First-principles data

## BiZnBr [#63]
DFT (LDA) results
bulk modulus B: 26 GPa

## LiCdPTe4 [I-4]
optB88-vdW results
bulk modulus B: 21 GPa

## MgCaNa2As2 [#115]
DFT-PBEsol results
bulk modulus B: 29 GPa

## GaZnSrN [#129]
DFT-PBEsol results
bulk modulus B: 72 GPa

## ordered Hf0.5Zr0.5S0.75Se1.25 [#156]
rVV10 results
bulk modulus B: 37 GPa

## TaSrP2O8 [#12]
PET-OMat-S (machine-learned potential) results
bulk modulus B: 69 GPa

## ordered LaSn1.5Si0.5Sb [#69]
DFT-PBEsol results
bulk modulus B: 66 GPa

## TaRhNi [P63/mmc]
DFT-PBEsol results
bulk modulus B: 264 GPa

## Pb2ZrS5Se [#156]
HSE06+D3(BJ) results
bulk modulus B: 42 GPa

## CdZn5S4Se2 [P3m1]
DFT-PBEsol results
bulk modulus B: 70 GPa

## AlGaNiCu [#99]
SevenNet-l3i5 (machine-learned potential) results
remark: doubtful: it relaxed to a cell whose proportions differ from the given one's by over 8%
bulk modulus B: 134 GPa

## Rb6Cl2IBr3 [C2]
DFT-PBEsol results
bulk modulus B: 14 GPa

## BaCsCO3F [#187]
DFT-PBEsol results
bulk modulus B: 41 GPa

## Al2TaHf3C2 [#156]
PET-MAD-S 1.6 (machine-learned potential) results
bulk modulus B: 140 GPa

## Mo2Ti [#227]
MACE-MPA-0 (machine-learned potential) results
bulk modulus B: 207 GPa

## Sc2Tl2SSe3 [P3m1]
PET-OMAD-S (machine-learned potential) results
bulk modulus B: 48 GPa